Calculated properties

Within DFT-PBEsol, Al1 Cu1 Mg2 Se4 (space group I-42m, No. 121) (biaxial ε_∥ = -3%, (100) plane) (remark: without LO-TO splitting) is found to have a highest Γ-point phonon frequency of 356 cm-1.